DFT results

| Formula | Symmetry | System | Theory | Result |
|---|---|---|---|---|
| Sr4ZnO5 | I4/m | - | MVS | electron band mass 0.40 m_e |
| Sr4Al5Cd | Amm2 | - | r2SCAN | formation energy from the elements -0.24 eV atom⁻¹ |
| AgInSeS | R3m | - | r2SCAN+D4 | V/N 20.9 Å³/atom |
| Nb4VB6 | Cmmm | - | PET-OMat-S (machine-learned potential) | formation energy from the elements -0.73 eV atom⁻¹ |
| Fe5Ni6Al | Immm | +1.5% [001] uniaxial strain | BEEF-vdW | magnetic moment 1.31 μ_B/atom |
| ordered Cs0.25K0.25Na0.5MgP | I4mm | - | HSE06 | formation energy from the elements -0.67 eV atom⁻¹ |
| CaMg2Ag4 | I4/mmm | - | PBEsol | reflectivity R(λ = 589 nm) 80.90 %; refractive index n (λ = 589 nm) 0.938; extinction coefficient at 589 nm 3.986; refractive index n (λ = 193 nm) 0.826; extinction coefficient at 193 nm 1.413 |
| SrMgAg2Ga2 | P-3m1 | - | PET-OMat-S (machine-learned potential) | Hill shear modulus 24.07 GPa; Hill-averaged Young's modulus 61.60 GPa; elastic constant C11 97.40 GPa; elastic constant C12 39.41 GPa; elastic constant C13 23.67 GPa; elastic constant C33 64.81 GPa |